compound, space group, functional, atomic volume [A^3/atom]
CaYGa2, "Pmmn, #59", GGA-PBE, 25.2
Al5As4P, "Cmc21, #36", r²SCAN, 22.4